formula; symmetry; system; functional; remark; result
reaction TeI(g) + e⁻ → Te⁺(g) + I⁻(g) + e⁻; -; -; CCSD(T)//ωB97X-D3(BJ); not checked against measurements; thermochemical threshold energy at 0 K 7.61 eV
Al-terminated Al3Ta(110) slab with Ti substituted at one Al site 5.3 Å below the surface; -; -; RPBE on rescaled rev-vdW-DF2 geometries; the same calculation in rev-vdW-DF2 missed its lab check on pure metals; substitution energy (Ti taken from solid Ti, Al returned to solid Al) 0.57 eV
Hf0.5Zr0.5O2:Al (Pca2₁, 6.25% cation-site substitution, 1.56% of O sites vacant for charge balance); -; (001)-oriented film at +1% biaxial strain, single Hf15Zr15Al2O63 special quasirandom structure; HSE06 on r2SCAN+rVV10 geometries; not checked against measurements; calculated band gap (counting any defect levels) 5.1 eV
3C-SiC; F-43m, #216; substitutional Ru on the Si site, charge state q = 0; HSE06 (partly with r2SCAN force constants) + T-matrix; "not checked against measurements; from a small supercell, whose images affect the defect strongly"; resonant phonon-scattering frequency 4.5 THz
CHCHCHCC(ads) on Mo(111); -; -; rev-vdW-DF2; -; "shortest bond from adsorbate C to surface Mo 2.12 Å; longest C-C bond length within the adsorbate 1.45 Å; longest C-H bond length within the adsorbate 1.12 Å"
bare TiN(100) slab; -; "reaction [CH3O]* + Ru(dmbd)(CO)3 → [CH3O]Ru(dmbd)(CO)2* + CO (Ru(dmbd)(CO)3 = tricarbonyl(2,3-dimethylbutadiene)ruthenium) at a full inhibitor layer of trimethoxy(propyl)silane (bound by Si(nPr)(OMe)3 → SiC5H13O2* + CH3O*; 1.7 per nm²), less one molecule per cell,, surface cell area 1.78 nm²"; optB88-vdW//r2SCAN+rVV10; "not checked against measurements; from a constrained structure, not a true saddle; its electronic state is in doubt; the constraint may raise the top"; "transition-state energy (relative to the separated reactants) 0.87 eV; activation barrier (from the adsorbed state) 2.45 eV"
bare W(110); -; "Cl atom (bonded to 3 W of the surface; one of 3 alike) of reacted Si2Cl6 (split into ClSi (on W), Cl2Si (on W) and 3 × Cl (on W)), coverage 0.88 per nm²"; PBEsol ΔSCF on r2SCAN+rVV10 geometries; "not checked against measurements; other products may be lower"; core-level Cl 2p3/2 binding-energy shift (relative to Cl bonded to Si in gaseous Si2Cl6, after adding the adsorbate-free surface's work function) -1.81 eV
monoclinic ZrO2; P21/c, #14; pair made of an interstitial H atom and an interstitial H atom, charge +1, spin 1/2, about C1 symmetry, nucleus: Zr with 7 O at 2.07 to 2.27 Å, 3.25 Å from the atom with the most spin; hybrid DFT (HSE06); "hardly checked against measurements for such a metal; this charge is never the stable one; much of the isotropic part may be the PAW potential's error; the isotropic part is numerically unsure by about 3 MHz; the orbital term is left out, and may be large; the isotropic part lacks core polarization"; "principal ⁹¹Zr hyperfine value (smallest in size) 15.3 MHz; principal ⁹¹Zr hyperfine value (middle in size) 30.2 MHz; principal ⁹¹Zr hyperfine value (largest in size) 34.5 MHz"
amorphous In-Zn-O with In:Zn = 1:3; -; "Zn atom (neighbours O at 1.93, 1.98 and 2.00 Å; H at 1.69 Å; nearest metal Zn at 2.79 Å; 1.69 Å from the defect) at an O vacancy holding two H (charge +2; as one H on metal and a hydroxyl; the missing O was bonded to 1 In and 3 Zn; nearest metals Zn at 1.9 Å, Zn at 1.9 Å, In at 2.4 Å, Zn at 2.5 Å and Zn at 3.0 Å)"; r2SCAN ΔSCF; "not checked against measurements; a learned potential made the glass; without the cell's charged background, about 0.2 eV higher per unit of positive charge"; core-level Zn 2p binding-energy shift (relative to its element's mean in the defect-free film) 0.91 eV
germanium vacancy close to the interface between SiO2 and Si0.75Ge0.25(001) strained to the Si lattice constant; -; in the Si0.75Ge0.25, 0.5 Å away from interface 1, site bonded to 1 germanium and 3 silicon atoms; HISS; "one site in one model; includes a wider rearrangement of the stack; a lower state of another sort isn't counted; the same calculation in HSE06 missed its lab check"; effective correlation energy U (charge -1) 0.02 eV
gaseous TaHCl2⁻; -; quartet, anion of: dichlorohydridotantalum; r2SCAN-D4//ωB97X-D3(BJ); a ground state's spin is unsure; electronic energy of the doublet relative to the quartet 0.15 eV
Si(110) surface covered with adsorbed chlorine; -; reaction H(g) + Cl* → HCl(g) (abstraction by a radical) at a surface Si atom, 1.25 nm² supercell; HSE06-D3(BJ)//r2SCAN+rVV10; "not checked against measurements; includes the strain of a crowded layer"; "adsorption energy before reaction (negative if bound) -0.01 eV; reaction energy (from the separated reactants to the separated products) -0.85 eV; reaction energy (from the separated reactants to the adsorbed products, before desorption) -1.10 eV; desorption energy of the gaseous product 0.24 eV"
orthorhombic CaNiGa2; Cmcm, #63; geometry optimized at the r²SCAN level, axis convention a < c < b; LAK; -; "product ρλ of resistivity and mean free path (constant mean free path, along a) 12.0 ×10⁻¹⁶ Ω m²; product ρλ of resistivity and mean free path (constant mean free path, along b) 18.9 ×10⁻¹⁶ Ω m²; product ρλ of resistivity and mean free path (constant mean free path, along c) 10.0 ×10⁻¹⁶ Ω m²; product ρλ of resistivity and mean free path (constant mean free path, from the conductivity's mean over directions) 12.7 ×10⁻¹⁶ Ω m²"
Si vacancy near the interface of pseudomorphic Si0.75Ge0.25 on Si(001); -; 4.8 Å into the Si0.75Ge0.25 from interface 1, at a site bonded to 4 Si, Fermi level at the VBM of Si0.75Ge0.25, against Si; DFT (r2SCAN); "one site in one model; a nearby site is lower; a lower state of another sort isn't counted; includes a wider rearrangement of the stack; not checked against measurements"; formation energy (charge -1) 3.83 eV
bare Cu(111) versus methylated amorphous SiO2 (a model of SiOCH), with 2.8 Si-CH3 and 1.4 OH per nm²; -; "initial uptake of pentakis(dimethylamido)tantalum after the inhibitor acetic acid (100 Pa; a full layer wherever it stays), precursor at 10 Pa"; transition-state theory on rev-vdW-DF2//r2SCAN+rVV10 (no better than guessing on published processes); "this method missed its lab check on sticking probabilities; first steps on ideal surfaces, not a film's selectivity; one patch of a glass that a learned potential made; the slab may have a lower form; this approach missed its lab check on selectivity; uptake on Cu(111) is rough"; log10 of the uptake rate on Cu(111) over that on SiOCH (350 °C) 6.3
V interstitial in a-WN; -; geometry-optimized from the largest cavities, site average; PBEsol on r2SCAN geometries; "the same calculation in r2SCAN missed its lab check; a learned potential made the glass; single hops understate the barrier to diffusion"; "barrier of the easiest single hop 1.38 eV; solution energy at the easiest hop's saddle (against bulk V) 0.05 eV"